Calculated properties

r2SCAN meta-GGA predicts that TiS3 (titanium trisulfide) [P21/m, No. 11] has a hole Fröhlich coupling constant of 0.43 and a dimensionless Fröhlich coupling strength for conduction electrons of 0.43. r2SCAN and HSE06 gives FeK2P2S6 [P21/c, No. 14] a position of the strongest infrared absorption band of 587 1/cm, an infrared intensity I_IR of the strongest IR-active phonon of 1495 km/mol, a total infrared absorption intensity of 3158 km/mol and a maximum polar-mode LO frequency ω_LO of 641 1/cm. r2SCAN meta-GGA gives CdSbP [C2] (remark: signs depend on the cell's orientation) a second-order non-linear optical coefficient d16 of -51.8 pm/V, a second-order non-linear optical coefficient d14 of -29.6 pm/V, a second-order non-linear optical coefficient d22 of 27.2 pm/V and a second-order non-linear optical coefficient d23 of 20.1 pm/V. r2SCAN meta-GGA gives kieserite (MgSO4·H2O) (at T = 300 K) a wavenumber below which modes carry 50% of the heat in a polycrystal with 100 nm grains of 91 1/cm and a wavenumber below which modes carry 90% of the heat in a polycrystal with 100 nm grains of 232 1/cm. r2SCAN meta-GGA gives Be2SeS [P-4m2] a static dielectric constant ε_0 of 7.3. r2SCAN+U and HSE06 predicts that LiMnO9P3 [P212121, No. 19] has a 44 component of the elastic stiffness tensor in Voigt notation of 23.6 GPa, a 55 component of the elastic stiffness tensor in Voigt notation of 39.8 GPa and a 66 component of the elastic stiffness tensor in Voigt notation of 49.9 GPa. r2SCAN meta-GGA gives the Bi 4f core level of bismuthinite (Bi2S3) [Pnma] (reference: bismuth, in space group 166) a binding energy with respect to the top of the valence band of 157.27 eV, a core-level shift (CLS) of 0.27 eV, an initial-state contribution to the core-level shift of -0.22 eV and a final-state contribution to the core-level shift of 0.49 eV. r2SCAN+U predicts that CaMgNiF6 [P-31c] has an rms displacement of F along c at 298 K of 0.112 Å and a root mean square atomic displacement (F, ⊥ c, 298 K) of 0.103 Å. r2SCAN meta-GGA gives O24P6Ti3W [R3, No. 146] a specific isochoric heat capacity c_v at T = 298 K of 0.602 J g⁻¹ K⁻¹. r2SCAN+rVV10 gives BiBrMnSe2 [Pnma, No. 62] (at T = 300 K) an intragranular κ_lat along the a axis (grain size 100 nm) of 0.76 W/m·K, a b-axis κ_ph within one 100 nm crystallite of 1.3 W/m·K and a lattice thermal conductivity along the c axis within a single 100 nm grain of 0.53 W/m·K. r2SCAN with spin–orbit coupling gives electrons in K3VO2(SO4)2 [P21] (remark: The electrons are so heavy that they may hop rather than move in bands, which the calculation assumes) a thermoelectric power (TEP) at 300 K with doping of 1e+18 per cubic centimetre of -802 μV K⁻¹, a thermoelectric power (TEP) at 300 K with doping of 1e+19 per cubic centimetre of -604 μV K⁻¹, a thermoelectric power (TEP) at 300 K with doping of 1e+20 per cubic centimetre of -405 μV K⁻¹ and a thermoelectric power (TEP) at 300 K with doping of 1e+21 per cubic centimetre of -201 μV K⁻¹. r2SCAN meta-GGA predicts that CaO6TeZn2 [R3, No. 146] has a static dielectric constant ε_0 of 15.6.